{"formula": "Lu₄B₂O₉", "sg": "P1, triclinic", "xc": "DFT-HSE06", "average volume per atom [Å³/atom]": 12}
{"formula": "P2I7O6Cl5", "sg": "P1", "xc": "r2SCAN+D4", "average volume per atom [Å³/atom]": 30}